Task: estimate the B1WC result for Al4As3Sb (P3m1) (on the lattice of Ga4As3Sb).
Answer: calculated bandgap energy 1.43 eV

Task: estimate the PBEsol result for Mo1 N4 Zn3 (Pmn21) (-2% biaxial strain in the (001) plane).
Answer: strain energy 8.569 meV/atom and mean in-plane stress σ_∥ (positive = tensile) -5.832 GPa

Task: estimate the HSEsol result for Al2 Cu1 W1 (P4/mmm).
Answer: DOS near E_F (about ±0.2 eV) 0.464 states/eV per atom and ⟨v_F⟩ 5.640 10⁵ m/s

Task: estimate the HSE06 result for C1 N2 Si1 Ta4 (Pmm2).
Answer: DOS near E_F (about ±0.2 eV) 0.235 states/eV per atom

Q: What does PBEsol give for ZnAl2HfO6 (R3)?
A: The heat of formation is -2.82 eV atom⁻¹.

Q: What does PBEsol give for Cd1 Ta3 (Cmmm) (remark: without LO-TO splitting)?
A: The highest optical phonon frequency at Γ is 169 cm-1.

Task: estimate the PBEsol result for C3 Ti2 Zr1 (Immm).
Answer: DOS near E_F (about ±0.2 eV) 0.154 states/eV per atom, polarization-averaged intraband plasma energy 3.304 eV and directionally averaged resistivity–mean free path product 27.68 10⁻¹⁶ Ω m²

Q: What does r²SCAN+SOC give for Ba1 Mg1 Se4 Ti1 (P4/nbm)?
A: The heat of formation is -1.64 eV atom⁻¹.